{"formula": "elementary step 1,3-cyclohexadiene* → cyclo[CH2CHCHCHCHCH]* + H* over Ru(10-15)", "case": "chd: 1,3-cyclohexadiene", "xc": "rev-vdW-DF2", "remark": "not checked against measurements", "reaction energy at infinite separation of the adsorbed species [eV]": -0.41}
{"formula": "bond scission of adsorbed SiCl4 that gives SiCl3* and Cl* on copper (111)", "xc": "RPBE//rev-vdW-DF2", "remark": "not checked against measurements", "reaction energy at infinite separation of the adsorbed species [eV]": -0.15}
{"formula": "clean TiSi2(001) with the C54 structure", "case": "reaction [C4H7O]* + Ru(tmm)(CO)3 → [C4H7O]Ru(tmm)(CO)2* + CO (Ru(tmm)(CO)3 = tricarbonyl(trimethylenemethane)ruthenium) at a full inhibitor layer of butanal (bound by butanal → C4H7O* + H*; 3.8 per nm²), less one molecule per cell,, 1.57 nm² supercell", "xc": "optB88-vdW//r2SCAN+rVV10", "remark": "not checked against measurements; the slab has a lower form", "ΔE_rxn (separated reactants → separated products) [eV]": 1.11}
{"formula": "reaction Ir(acac)(CO)* → Ir(acac)* + CO* on Ir(211)", "case": "acac: acetylacetonate", "xc": "optB88-vdW//rev-vdW-DF2", "remark": "this method puts whole depositions too far uphill", "reaction energy at infinite separation of the adsorbed species [eV]": -0.31}
{"formula": "elementary step BH2OC(CH3)(CHC(CH3)(O))(ads) → acac(ads) + BH2(ads) on the Mo(321) surface", "case": "acac: acetylacetonate", "xc": "rev-vdW-DF2", "remark": "not checked against measurements", "reaction energy at infinite separation of the adsorbed species [eV]": -0.85}
{"formula": "SiCl2OCH3(ads) → SiClOCH3(ads) + Cl(ads) on Si-terminated NbSi2(10-12)", "xc": "r2SCAN+rVV10//rev-vdW-DF2", "remark": "not checked against measurements", "reaction energy at infinite separation of the adsorbed species [eV]": -0.13}
{"formula": "a-SiO2 with Si-CH3 species at an areal density of 4.1 nm⁻²", "case": "etch step (*O)3Si(CH3) + H2O(g) → (*O)2Si(CH3)(OH) + *OH (H2O breaking the Si-O back bond), Si site with initial Si-O bond lengths of 1.61, 1.64 and 1.66 Å and Si-C of 1.84 Å, cleavage of the 1.66 Å bond, 1.45 nm² surface cell", "xc": "rev-vdW-DF2//r2SCAN+rVV10", "remark": "not checked against measurements; may include the release of crowding strain; one patch of a glass that a learned potential made; one site of one small amorphous model", "E(product) − E(separated reactants) [eV]": -1.07}
{"formula": "amorphous TiO2 (4.1 OH/nm²) after the reaction O-H* + Ru(PhEt)(Et-chd) → O-Ru(PhEt)(Et-chd·H)*", "case": "reaction Ru(PhEt)(Et-chd·H)* + H2 → RuH(PhEt)* + Et-chd·H2, 1.46 nm² supercell", "xc": "HSE06-D3(BJ)//r2SCAN+rVV10", "remark": "not checked against measurements; one patch of a glass that a learned potential made; the precursor's own reaction is doubtful", "reaction energy to the adsorbed products, relative to the separated reactants [eV]": -0.36, "ΔE_rxn (separated reactants → separated products) [eV]": 0.39, "annealed-surface reaction energy, separated reactants to separated products [eV]": -0.06, "gaseous product desorption energy [eV]": 0.76}
{"formula": "a-Al2O3 (7.2 OH/nm²)", "case": "reaction O-H* + Si2H6 → O-SiH2(SiH3)* + H2, 1.11 nm² supercell", "xc": "ωB97M-V//r2SCAN+rVV10", "remark": "not checked against measurements; includes a surface proton's move; one patch of a glass that a learned potential made; the slab has a lower form", "reaction energy to the adsorbed products, relative to the separated reactants [eV]": -0.45, "ΔE_rxn (separated reactants → separated products) [eV]": -0.35, "annealed-surface reaction energy, separated reactants to separated products [eV]": -1.14, "gaseous product desorption energy [eV]": 0.10}
{"formula": "CoH(PF3)3(ads) → Co(PF3)3(ads) + H(ads) on Si-terminated CoSi2(111)", "xc": "rev-vdW-DF2", "remark": "this method puts whole depositions too far uphill", "reaction energy at infinite separation of the adsorbed species [eV]": -0.21}
{"formula": "the reaction AlH(CH2CHCH2)* → AlH* + CH2CHCH2* on Al/Ni-terminated NiAl(110)", "xc": "rev-vdW-DF2", "remark": "this method puts whole depositions too far uphill", "reaction energy at infinite separation of the adsorbed species [eV]": 0.33}
{"formula": "bare (100) face of TiN", "case": "reaction HfCl4 → HfCl3* + Cl*, 1.16 nm² supercell", "xc": "RPBE//r2SCAN+rVV10", "remark": "not checked against measurements", "reaction energy to the adsorbed products, relative to the separated reactants [eV]": -0.09}
{"formula": "SiClN(CH3)2(ads) → SiN(CH3)2(ads) + Cl(ads) on Si-terminated TaSi2(10-12)", "xc": "rev-vdW-DF2", "remark": "not checked against measurements", "reaction energy at infinite separation of the adsorbed species [eV]": -0.10}
{"formula": "OH- and NH-terminated β-Si3N4(0001) (6.0 OH/nm², 6.0 NH/nm²)", "case": "reaction N-H* + RuCp2 → N-Ru(C5H5)* + CpH (RuCp2 = bis(cyclopentadienyl)ruthenium), 1.50 nm² supercell", "xc": "HSE06-D3(BJ)//r2SCAN+rVV10", "remark": "not checked against measurements; a structure isn't fully relaxed; the slab has a lower form", "reaction energy to the adsorbed products, relative to the separated reactants [eV]": 1.78, "ΔE_rxn (separated reactants → separated products) [eV]": 2.16, "gaseous product desorption energy [eV]": 0.38}
{"formula": "amorphous HfO2 with 6.7 OH per nm²", "case": "reaction O-H* + hexyne → O-(hexyne·H)* (hexyne = 3-hexyne), 1.19 nm² cell", "xc": "ωB97M-V//r2SCAN+rVV10", "remark": "not checked against measurements; one patch of a glass that a learned potential made", "reaction energy to the adsorbed products, relative to the separated reactants [eV]": -1.83}
{"formula": "decomposition of adsorbed CNC(CH3)(O)NC to adsorbed CH3C(O)NC and adsorbed CN on the Ni(111) surface", "xc": "optB88-vdW//rev-vdW-DF2", "remark": "not checked against measurements", "reaction energy at infinite separation of the adsorbed species [eV]": -0.74}
{"formula": "2×1-reconstructed Si(100) with both atoms of each dimer terminated by one H apiece", "case": "reaction Si-H* + HfCp2Cl2 → Si-Hf(C5H5)Cl2* + CpH (HfCp2Cl2 = dichlorobis(cyclopentadienyl)hafnium), 1.18 nm² supercell", "xc": "rev-vdW-DF2//r2SCAN+rVV10", "remark": "not checked against measurements", "reaction energy to the adsorbed products, relative to the separated reactants [eV]": 0.79, "ΔE_rxn (separated reactants → separated products) [eV]": 0.82, "gaseous product desorption energy [eV]": 0.03}
{"formula": "Re(0001) with its terrace covered by 3.8 F per nm²", "case": "etch step *ReF5 + *F → ReF6(g) (the Re is an adatom, and takes F from the terrace), 1.05 nm² surface cell", "xc": "RPBE//r2SCAN+rVV10", "remark": "not checked against measurements; the product is barely a minimum", "reaction energy to the adsorbed products, before desorption [eV]": 1.10}
{"formula": "decomposition of adsorbed cyclo[CH2CH2CHCHCH2CHCHCH] to adsorbed cyclo[CH2CHCHCHCH2CHCHCH] and adsorbed H on Si-terminated PtSi(011) (cell axes b < a < c)", "xc": "r2SCAN+rVV10//rev-vdW-DF2", "remark": "not checked against measurements; the surface itself rearranges", "reaction energy at infinite separation of the adsorbed species [eV]": -0.40}
{"formula": "amorphous MoO3 with 4.1 OH per nm² (a model of molybdenum's native oxide)", "case": "reaction O-H* + MoO2Cl2 → O-MoO2Cl* + HCl at a full inhibitor layer of (dimethylamino)trimethylsilane (bound by SiMe3(NMe2) + H* → SiC3H9* + C2H7N; 2.7 per nm²), less one molecule per cell,, 1.46 nm² cell", "xc": "r2SCAN+rVV10", "remark": "not checked against measurements; a structure isn't fully relaxed; one patch of a glass that a learned potential made", "ΔE_rxn (separated reactants → separated products) [eV]": 0.20}
{"formula": "Pt(111) with its terrace covered by 0.9 Cl per nm²", "case": "etch step *Pt + *Cl → PtCl(g) (the Pt is an adatom, and takes Cl from the terrace), 1.07 nm² surface cell", "xc": "RPBE//r2SCAN+rVV10", "remark": "not checked against measurements; its electronic state is in doubt", "reaction energy to the adsorbed products, before desorption [eV]": -0.58, "E(adsorbed product, lowest form found) − E(reactant state) [eV]": -1.12}
{"formula": "formation of Ta(HI)(NH)I2* from Ta(NH2)I3* on the N-terminated (10-11) facet of ε-phase TaN", "xc": "RPBE//rev-vdW-DF2", "remark": "this method puts whole depositions too far uphill", "reaction energy at infinite separation of the adsorbed species [eV]": 1.50}
{"formula": "H-terminated InN(0001)-(2×2) with N adatoms", "case": "reaction H* + H* → H2(g) (recombinative desorption) at an adatom and the nearest rest atom (N-H and In-H), 1.30 nm² surface cell", "xc": "rev-vdW-DF2//r2SCAN+rVV10", "remark": "not checked against measurements", "reaction energy to the adsorbed products, before desorption [eV]": 2.24}
{"formula": "decomposition of adsorbed W(C2H5)F4 to adsorbed WF4 and adsorbed C2H5 on the W(110) surface", "xc": "optB88-vdW//rev-vdW-DF2", "remark": "this method puts whole depositions too far uphill", "reaction energy at infinite separation of the adsorbed species [eV]": -0.63}
{"formula": "surface reaction CHCHC(ads) → CHCC(ads) + H(ads) on ScSi(010) with mixed Sc/Si termination (c < a < b)", "xc": "optB88-vdW//rev-vdW-DF2", "remark": "not checked against measurements; the program warned about an electronic state", "reaction energy at infinite separation of the adsorbed species [eV]": 0.40}
{"formula": "OH(a) → H(a) + O(a) dissociation step on the Si-terminated (112) facet of tetragonal WSi2", "xc": "r2SCAN+rVV10//rev-vdW-DF2", "remark": "not checked against measurements; the surface itself rearranges", "reaction energy at infinite separation of the adsorbed species [eV]": -0.21}
{"formula": "borophosphosilicate glass with three B and two P to 14 Si (modelled as Si28B6P4O75)", "case": "reaction Si-O + H2O → Si-OH + H-O of one molecule with one Si-O bond, mean over 3 typical bonds", "xc": "rev-vdW-DF2 on r2SCAN+rVV10 geometries", "remark": "the same calculation in r2SCAN+rVV10 missed its lab check on reaction energies; the glass is a bond-switching model", "ΔrE relative to the infinitely separated molecule and glass, negative if exoergic [eV]": 0.24}
{"formula": "Ta(110) with its terrace covered by 3.3 Cl per nm²", "case": "etch step *TaCl3 + *Cl → TaCl4(g) (the Ta is an adatom, and takes Cl from the terrace), 1.23 nm² surface cell", "xc": "RPBE//r2SCAN+rVV10", "remark": "not checked against measurements; the open-shell product is less sure", "reaction energy including product desorption [eV]": 2.68, "desorption energy of the gaseous product from its lowest adsorbed form found [eV]": 2.49}
{"formula": "a-InGaZnO4 with 6.9 OH/nm²", "case": "reaction O-GaMe2* + H2O → O-GaMe(OH)* + CH4 (co-reactant's ligand exchange; following O-H* + GaMe3 → O-GaMe2* + CH4; the grafted Ga is bonded to two O of the surface), 1.16 nm² surface cell", "xc": "rev-vdW-DF2//r2SCAN+rVV10", "remark": "not checked against measurements; one patch of a glass that a learned potential made; other bonds change too", "ΔE_rxn from the separated reactants to the separated products [eV]": -0.69, "reaction energy to the adsorbed product state, referenced to the separated reactants, before desorption [eV]": -0.88, "ΔE_des of the gaseous product [eV]": 0.18}
{"formula": "fragmentation of Rh(111)-bound SiN(C(CH3)(NCH3))(CH3) into adsorbed atomic silicon and adsorbed N,N'-dimethylacetamidinate (Me-amd)", "case": "Me-amd: N,N'-dimethylacetamidinate", "xc": "optB88-vdW//rev-vdW-DF2", "remark": "not checked against measurements", "reaction energy at infinite separation of the adsorbed species [eV]": -0.07}
{"formula": "elementary step SiCl2N(C(CH3)(NCH3))(CH3)* → SiClN(C(CH3)(NCH3))(CH3)* + Cl* on NiSi(111) with mixed Ni/Si termination", "xc": "RPBE//rev-vdW-DF2", "remark": "not checked against measurements", "reaction energy at infinite separation of the adsorbed species [eV]": -0.37}
{"formula": "H-covered AlN(0001)-2×2 with N adatoms", "case": "reaction NH2(g) + H* → NH3(g) (abstraction by a radical) at a surface N adatom, 1.00 nm² cell", "xc": "HSE06-D3(BJ)//r2SCAN+rVV10", "remark": "not checked against measurements", "ΔE_rxn from the separated reactants to the separated products [eV]": 0.32}